Calculated properties

Formula, Case, Theory, Remark, Result
"Si(100)-(2×1):NH₂,H (one pair per dimer, NH₂ confined to one side of the dimer row)", "reaction [C4H9S]* + HfCl4 → Cl* + [C4H9S]HfCl3 at a full inhibitor layer of butanethiol (bound by BuSH + NH2* → C4H9S* + NH3; 3.4 per nm²), less one molecule per cell,, 1.18 nm² surface unit cell", r2SCAN+rVV10, an unconfirmed saddle, Hf–S distance of the forming or breaking bond in the activated complex 2.58 Å; Cl–Si distance of the forming or breaking bond in the activated complex 2.31 Å; Hf–Cl distance of the forming or breaking bond in the activated complex 2.70 Å; S–Si distance of the forming or breaking bond in the activated complex 2.73 Å
bare TiN(100) surface, "reaction [C6H6N]* + Mo(MeCp)(CO)2(NO) → [C6H6N]Mo(MeCp)(CO)(NO)* + CO (Mo(MeCp)(CO)2(NO) = dicarbonyl(methylcyclopentadienyl)(nitrosyl)molybdenum) at a full inhibitor layer of aniline (bound by aniline → C6H6N* + ½ H2; 4.5 per nm²), 1.78 nm² surface unit cell", r2SCAN+rVV10, "not checked against measurements; from a constrained structure, not a true saddle", ETS − E(separated reactants) 3.67 eV
"Cu2O(100) with 5.6 bridging OH per nm² (a model of copper's native oxide), carrying the product of O-H* + CoCp2 → O-Co(C5H5)* + CpH", "reaction Co(C5H5)* + H2 → CoH* + CpH, 1.43 nm² surface unit cell", r2SCAN+rVV10, not checked against measurements; the precursor's own reaction is doubtful, ΔE_rxn (separated reactants → adsorbed products) 0.16 eV
amorphous HfO2 with 6.7 OH per nm², "trichloro(cyclopentadienyl)hafnium adsorbed on a full inhibitor layer of aniline (bound by aniline + OH* → C6H6N* + H2O; 4.2 per nm²), 1.19 nm² cell", transition-state theory on rev-vdW-DF2//r2SCAN+rVV10, not checked against measurements; one patch of a glass that a learned potential made; with estimated vibrations, log10 k_des (k_des in s⁻¹) for desorption of the intact molecule at 150 °C 12.7
amorphous WO3 with 4.1 OH per nm² (a model of tungsten's native oxide), "reaction O-H* + MoO2Cl2 → O-MoO2Cl* + HCl at a full inhibitor layer of butylphosphonic acid (bound by BuPO3H2 + OH* → PC4H10O3* + H2O; 1.4 per nm²), less one molecule per cell,, 1.46 nm² cell", ωB97M-V//r2SCAN+rVV10, "not checked against measurements; a lower path may exist; from a constrained structure, not a true saddle; one patch of a glass that a learned potential made; the constraint may raise the top", "ETS − E(separated reactants) 0.00 eV; activation energy from the adsorbed state 0.73 eV; ETS(inhibited) − ETS(uninhibited), each at its best site 0.21 eV"
clean Cu(111), "reaction Ru(tmm)(CO)3 → Ru(tmm)(CO)2* + CO* (Ru(tmm)(CO)3 = tricarbonyl(trimethylenemethane)ruthenium), 0.88 nm² surface unit cell", RPBE//r2SCAN+rVV10, "r2SCAN+rVV10 missed its lab check on barriers; an approximate top, which may be no true saddle", ETS − E(separated reactants) 1.95 eV
bare C54-TiSi2(001), "reaction C4H9S* + H2 → BuSH + H* at a full inhibitor layer of butanethiol (bound by BuSH → C4H9S* + H*; 5.1 per nm²), 1.57 nm² cell", r2SCAN+rVV10, the slab has a lower form, Bader charge on the reacting Ti atom in the transition state 1.39 e; Bader charge on the reacting Si atom in the transition state -0.45 e; Bader charge on the reacting S atom in the transition state -0.47 e
clean Ru(0001), "reaction [C8H17S]* + HfCp(NMe2)3 → NMe2* + [C8H17S]Hf(C5H5)(NMe2)2 (HfCp(NMe2)3 = (cyclopentadienyl)tris(dimethylamido)hafnium) at a full inhibitor layer of 1-octanethiol (bound by OctSH → C8H17S* + ½ H2; 5.7 per nm²), 1.57 nm² surface unit cell", r2SCAN+rVV10, "not checked against measurements; from a constrained structure, not a true saddle", ETS − E(separated reactants) 9.07 eV; activation energy from the adsorbed state 9.59 eV
"SiOCH model surface of methylated a-SiO₂ (2.8 Si-CH₃/nm², 1.4 OH/nm²)", "reaction [C7H18NO2Si]* + Ru(tmm)(CO)3 → [C7H18NO2Si]Ru(tmm)(CO)2* + CO (Ru(tmm)(CO)3 = tricarbonyl(trimethylenemethane)ruthenium) at a full inhibitor layer of (3-aminopropyl)triethoxysilane (bound by APTES + H* → SiC7H18NO2* + C2H6O; 0.7 per nm²), 1.45 nm² slab cell, gas phase at 10 Pa", transition-state theory on optB88-vdW//r2SCAN+rVV10, not checked against measurements; an unconfirmed saddle; one patch of a glass that a learned potential made; the slab may have a lower form; with estimated vibrations, "Arrhenius activation energy referenced to the adsorbed state at 250 °C 1.80 eV; log k (base 10, k in s⁻¹) for the surface reaction from the adsorbed state at 250 °C -4.2; common logarithm of the rate coefficient for the reverse process (per second) at 250 °C 3.7; log10 of the reactive sticking probability at 250 °C -14.4"
W(110) with a (2×1) overlayer of 0.5 ML O in threefold hollow sites, "HfCl4 adsorbed on a full inhibitor layer of (dimethylamino)trimethylsilane (bound by SiMe3(NMe2) → SiC3H9* + C2H6N*; 1.2 per nm²), less one molecule per cell,, 1.70 nm² surface unit cell", transition-state theory on r2SCAN+rVV10, not checked against measurements; with estimated vibrations, "molecular desorption activation energy from the local Arrhenius slope at 250 °C 2.15 eV; log10 A (s⁻¹), molecular desorption, 250 °C 17.2; log10 k_des (k_des in s⁻¹) for desorption of the intact molecule at 150 °C -8.4; log10 k_des (k_des in s⁻¹) for desorption of the intact molecule at 250 °C -3.5; log10 k_des (k_des in s⁻¹) for desorption of the intact molecule at 350 °C -0.1"
bare Ru(0001) versus β-Si3N4(0001) with 6.0 Si-H and 6.0 NH per nm², "initial uptake of bis(cyclopentadienyl)ruthenium with no inhibitor, p_precursor = 10 Pa", transition-state theory on rev-vdW-DF2//r2SCAN+rVV10 (no better than guessing on published processes), "this method missed its lab check on sticking probabilities; first steps on ideal surfaces, not a film's selectivity; this approach missed its lab check on selectivity; uptake on H-terminated Si3N4 may be too low; uptake on Ru(0001) may be too high", log10 uptake-rate selectivity of Ru(0001) over H-terminated Si₃N₄ at 150 °C 27.8; log10 uptake-rate selectivity of Ru(0001) over H-terminated Si₃N₄ at 250 °C 23.3; log10 uptake-rate selectivity of Ru(0001) over H-terminated Si₃N₄ at 350 °C 20.2
amorphous Si3N4 with 4.3 NH2 and 4.3 NH per nm², "reaction Mo(CO)6 → Mo(CO)5* + CO at a full inhibitor layer of octylphosphonic acid (bound by OctPO3H2 + NH2* → PC8H18O3* + NH3; 4.3 per nm²), less one molecule per cell,, 1.16 nm² cell, gas at 10 Pa", transition-state theory on HSE06-D3(BJ)//r2SCAN+rVV10, "not checked against measurements; a structure isn't fully relaxed; from a constrained structure, not a true saddle; its edge-sharing tetrahedra may be unusually reactive; one patch of a glass that a learned potential made; the final products' energy is unknown; the reference layer relaxed to a lower form; the slab has a lower form; with estimated vibrations", "log10 of the site-normalized net reaction rate in s⁻¹ at 150 °C, with competing channels neglected -68.6; log10 of the site-normalized net reaction rate in s⁻¹ at 250 °C, with competing channels neglected -55.6; log10 of the site-normalized net reaction rate in s⁻¹ at 350 °C, with competing channels neglected -46.7"